Compound & Symmetry & System & Functional & Volume per atom [Å³/atom] \\
\hline
In3Se2S2 & C2/m & -3% biaxial strain in the (001) plane & GGA-PBEsol & 22 \\
Fe2Co & No. 164 & - & HSE & 12 \\
LaFe2C2 & I4/mmm & +1.5% biaxial strain in the (001) plane & r²SCAN & 12 \\
Bi2O2Te & No. 139 & biaxially strained by -0.8% in the (001) plane & TPSS & 20 \\